ThMnCN (Pnma) by r2SCAN+rVV10 => ΔEf -0.83 eV atom⁻¹
K2Cu2GeS4 (C222) by HSE06 => ΔEf -0.76 eV atom⁻¹
RbOsCl6 (C2/c, monoclinic) by r2SCAN+rVV10 => ΔEf -1.17 eV atom⁻¹
W3Al (Pm-3n, cubic) by PBE => ΔEf -0.07 eV atom⁻¹
NSe2Cl3 (P21/c) by r2SCAN+D4 => ΔEf -0.06 eV atom⁻¹
Ba2CrF6 (P2_1/c, monoclinic) by r2SCAN+U => ΔEf -3.64 eV atom⁻¹
LuPtIn (P-62m) by PBE => ΔEf -0.95 eV atom⁻¹
GeHCl3 (Pnma, orthorhombic) by r2SCAN+D4 => ΔEf -0.86 eV atom⁻¹
K2PtSe2 (Immm, orthorhombic) by PBE => ΔEf -0.92 eV atom⁻¹
Y4CuSn3 (I-42m, tetragonal) by r2SCAN => ΔEf -0.54 eV atom⁻¹
TaGeB (Cmcm, orthorhombic) by PBE => ΔEf -0.35 eV atom⁻¹
tantalum dioxide chloride (Cmmm, orthorhombic) by r2SCAN+rVV10 => ΔEf -2.66 eV atom⁻¹
trirubidium phosphide (P6_3/mmc, hexagonal) by r2SCAN => ΔEf -0.28 eV atom⁻¹
CoVO3F (P2_1/m, monoclinic) by r2SCAN+U => ΔEf -2.17 eV atom⁻¹
Lu4O4TeSe (Cmmm, orthorhombic) by rev-vdW-DF2 => ΔEf -3.04 eV atom⁻¹
Cd2Ru2O7 (Fd-3m, cubic) by r2SCAN => ΔEf -1.21 eV atom⁻¹
NaCdAs (Pnma) by r2SCAN => ΔEf -0.51 eV atom⁻¹
LiAcZrO4 (P4/nmm, tetragonal) by r2SCAN => ΔEf -3.36 eV atom⁻¹
SrMgGe (Pnma) by HSE06 => ΔEf -0.59 eV atom⁻¹
ordered CoSe0.5S1.5 (Pm, monoclinic) by r2SCAN => ΔEf -0.41 eV atom⁻¹
GdCo3Ni2 (P6/mmm, hexagonal) by r2SCAN => ΔEf -0.13 eV atom⁻¹
ZrCl4 (P2/c) by r2SCAN+rVV10 => ΔEf -2.16 eV atom⁻¹ [experiment: formation enthalpy = -980 kJ/mol, or -2.03 eV/atom (monoclinic)]
LiIrSi (I4mm, tetragonal) by PBE => ΔEf -0.53 eV atom⁻¹
lithium aluminum tetrafluoride (P2/c, monoclinic) by r2SCAN => ΔEf -3.63 eV atom⁻¹